First-principles data

According to BLYP, Sr₂PtAl₂Ga [P6̄m2, no. 187] has a bulk modulus of 43 GPa.
According to LDA, 1T-MoTe2 [P-3m1] has a N(E) within ~0.2 eV of E_F of 0.374 states/eV per atom and an average Fermi velocity of 3.388 10⁵ m/s.
At the PBEsol level, ordered InGaS₂.₅Se₀.₅ [C2, no. 5] ([100] axis strained uniaxially by -1.5%) (remark: without LO-TO splitting) shows a maximum zone-center phonon frequency (no LO-TO splitting) of 347 cm-1.
According to r2SCAN, FrAgCu2TeSe [C2/m] (2 + 2 superlattice) has a harmonic average of the effective mass of holes over crystal directions of 0.614 m_0.
At the HSE06 level, TaTi₄CN₄ [P3m1, no. 156] shows a calculated VBM–CBM gap of 0.00 eV.
According to r2SCAN, MnCrB₂ [Amm2, no. 38] (at the lattice parameters of WCrB₂) (remark: without LO-TO splitting) has a maximum zone-center phonon frequency (no LO-TO splitting) of 707 cm-1.
According to HSE12s, Ti2Nb2C3N [Cmmm] has a N(E) within ~0.2 eV of E_F of 0.258 states/eV per atom.
According to PBEsol, cubic perovskite BaNbO3 [Pm-3m] has a ρ(300 K) of 8.8 μΩ-cm.
At the LDA level, La₂InNiB₂N₂ [P4̄m2, no. 115] shows a formation energy from the elements of -0.97 eV atom⁻¹.
According to r2SCAN, YRu₂GeP [I4mm, no. 107] has an atomic volume of 16.6 Å^3/atom.
At the r2SCAN level, B₃GaAs₄ [P3m1, no. 156] (at the lattice parameters of B₃GaP₄) shows a frequency of the lowest Γ-point optical mode (negative values denote imaginary frequencies) of 55.52 cm-1.
At the PBEsol level, Cs4InF5 [I4] (remark: without LO-TO splitting) shows a maximum zone-center phonon frequency (no LO-TO splitting) of 306 cm-1.
According to r2SCAN, RbTl2InBr4 [P2/m] has a calculated lowest direct band-gap energy E_dir of 2.305 eV.
According to vdW-DF2, HfVW [P4/nmm] has an atomic volume of 18.1 Å^3/atom.
At the HSE03 level, Sc₃FeRh₂ [P4/mmm, no. 123] (remark: doubtful; without LO-TO splitting) shows a maximum zone-center phonon frequency (no LO-TO splitting) of 310 cm-1.
At the PET-OMat-S (machine-learned potential) level, In₂N [I4₁/amd, no. 141] (remark: without LO-TO splitting) shows a maximum zone-center phonon frequency (no LO-TO splitting) of 462 cm-1.